[HSE06] ordered W0.25Mo0.75S0.5Te1.5 (Cm), V_Te (q = 0) (site 1 of 6), 24-site supercell: computed gap between filled and empty levels = 0.000 eV
[r2SCAN] BaLaTe2 (P4/mmm), S_Te (next to 4 Ba and 2 La), site fraction 1/16: lattice constant a = 4.742 Å, lattice constant c = 6.711 Å, mean distance from the doped site to its 6 nearest neighbours = 3.203 Å, change in volume per atom = -1.516 %
[r²SCAN+SOC] TaAu4 (C2/m): density of states within about 0.4 eV of the Fermi level = 0.604 states/eV per atom
[HSE12s] YRe4Si2 (001) surface (P42/mnm), 8.2 Å thin film: work function = 4.58 eV
[PBEsol] Mg4Au2Ag3 (P-3m1): density of states within about 0.4 eV of the Fermi level = 0.269 states/eV per atom
[HSE06] BeLa3LuS7 (P63), P_S (site 1 of 3), site fraction 1/14 (remark: doubtful): net spin moment of the cell = 1 μB
[N12] ordered Hf0.5Ti0.5S0.5Se1.5 (Pm), 2D sheet, 1-layer-thick film (remark: doubtful): work function = 5.21 eV
[HSE06+D3] La2SnI2 (P-3m1), sheet, 2 layers: computed band gap = 0.54 eV